We ran r2SCAN meta-GGA on monoclinic Sc<sub>2</sub>FeC<sub>2</sub> [C2/m, monoclinic] and found that its net spin moment is 0.00 μ_B/atom.
We ran r2SCAN meta-GGA on monoclinic Li<sub>3</sub>CeZr<sub>2</sub>S<sub>6</sub> [C2/m, monoclinic] and found that its net spin moment is 0.00 μ_B/atom.
We ran r2SCAN meta-GGA on Mn3Sn [Pmmn] and found that its net spin moment is 0.78 μ_B/atom.
We ran r2SCAN meta-GGA on orthorhombic La<sub>5</sub>CoAu<sub>2</sub> [Pbam, orthorhombic] and found that its net spin moment is 0.00 μ_B/atom.